eta-TiNi3 (space group P63/mmc), neutral Ni vacancy / r2SCAN with the RPA's correction / energy of a vacancy of Ni with the RPA's correction: 1.94 eV